Simulation summary

1. GdLa2O3 in P-3m1, No. 164: r²SCAN+rVV10 volumetric mass density 8.34 g cm⁻³, energy above the lowest-energy combination of other phases 15 meV/atom, cohesion energy 6.67 eV per atom, total DOS at the Fermi energy 0.47 per eV per atom
2. LaGe2 in Cmmm: r²SCAN volumetric mass density 6.33 g cm⁻³, energy above the lowest-energy combination of other phases 103 meV/atom, cohesion energy 4.55 eV per atom, total DOS at the Fermi energy 0.57 per eV per atom; vs lab value: LaGe2 (α-ThSi2 type, I41/amd): density = 7.059 g/cm³ (pycnometric)